Simulation summary

FeSeS (space group P21212), 2 + 2 superlattice
functional: DFT-PBEsol
conduction-band effective mass: 1.39 mₑ

Li2 Nb2 O7 Sr1 (space group I4/mmm)
functional: DFT-PBEsol
conduction-band effective mass: 0.40 mₑ

Ca1 F2 I2 Sn1 (space group P4mm)
functional: SCAN
conduction-band effective mass: 0.43 mₑ

Zn2SeS (space group P3m1), 2 + 2 superlattice
functional: DFT-r2SCAN
conduction-band effective mass: 0.16 mₑ

ordered Mg₀.₅Cd₀.₅Se (space group I4̄2d)
functional: DFT-PBEsol
conduction-band effective mass: 0.14 mₑ

Ge1 O8 Si1 Zr2 (space group I4̄)
functional: DFT-PBE
remark: doubtful
conduction-band effective mass: 1.56 mₑ

YScO3 (space group P3m1), 1 + 1 superlattice
functional: DFT-PBEsol
conduction-band effective mass: 0.95 mₑ

PdPtAs4 (space group C2), 2 + 2 superlattice
functional: DFT-PBE
remark: doubtful: the k-points may have missed a band edge, or a crossing of bands
conduction-band effective mass: 0.15 mₑ

cubic perovskite CsCdBr3 (space group Pm-3m)
functional: DFT-PBEsol
conduction-band effective mass: 0.14 mₑ

WMoS2Te2 (space group P3m1)
functional: PBE+rVV10L
conduction-band effective mass: 0.55 mₑ

hexagonal gadolinium(III) oxide (space group P3̄m1)
functional: DFT-PBE
remark: doubtful
conduction-band effective mass: 3.87 mₑ

Cu2 Ga1 O4 Sc1 (space group P3̄m1), SL with (m, n) = (1, 1)
functional: optB88-vdW
conduction-band effective mass: 0.48 mₑ

I2 S1 Sb2 Se1 (space group Pmn2₁)
functional: PBE+D3(BJ)
conduction-band effective mass: 0.33 mₑ

Sn2Ge2SeSTe2 (space group Pm), 1 + 1 superlattice
functional: DFT-PBEsol
remark: doubtful: the gap is so narrow that the bands may be inverted
conduction-band effective mass: 0.40 mₑ

As1 Ga3 P1 Sb1 (space group Pm), SL with (m, n) = (2, 2)
functional: PBEsol+D3(BJ)
conduction-band effective mass: 0.05 mₑ

In2Ga2SSe3 (space group P3m1)
functional: PBE+D3(BJ)
conduction-band effective mass: 0.10 mₑ